[GGA-PBE] HfNb3C2N2 [P-6m2], substitutional O impurity at the N site, 1 in 8: density of states within about 0.4 eV of the Fermi energy = 0.370 states/eV per atom
[LDA] LaTi3Si4 [Pm]: density of states within about 0.4 eV of the Fermi energy = 0.605 states/eV per atom